{"compound": "monoclinic KYSiSe₃S", "space_group": "P2₁", "method": "HSE06", "mixing energy relative to KYSiS₄ and KYSiSe₄ in the P21 structure [meV/atom]": -0.660}